| Formula | Case | Functional | Mean in-plane Young's modulus of the sheet [N/m] |
|---|---|---|---|
| WTe2 (tungsten telluride) | 2D sheet | LDA | 99.05 |